Computed values

[HSE06 ΔSCF on r2SCAN geometries] monoclinic HfO2 (space group P2_1/c, no. 14), Zr_Hf–Ca_Hf center, charge -2, atom: Ca with 7 O at 2.20 to 2.40 Å, part of the defect (remark: such values missed their lab check, which had only other elements): Ca 2p XPS chemical shift vs. Ca on the Hf site (q = -2) = 0.03 eV